Compound	Space group	Method	Result
KCdAlSb$_2$	Cmme	r²SCAN+rVV10	atomic volume 30.2 Å^3/atom
Na$_2$CuCdF$_7$	Imma	HSE06 hybrid DFT	computed min. direct gap 3.00 eV; crystal density 4.00 g/cm³
CeZrV$_2$Ge$_2$	P2$_1$/m	GGA-PBE	atomic volume 18.1 Å^3/atom
ScHfIr$_6$	P4/mmm	r2SCAN meta-GGA	atomic volume 15.2 Å^3/atom
Fe3NiSb4	P63/mmc	r2SCAN meta-GGA	atomic volume 18.0 Å^3/atom
LaCrN$_2$	P4/mmm	GGA-PBE	atomic volume 13.3 Å^3/atom
Pt3Sn4	P63/mmc	r2SCAN meta-GGA	computed band gap 0.00 eV
NiMoO(PO$_4$)	C2/c	r²SCAN+U	atomic volume 11.6 Å^3/atom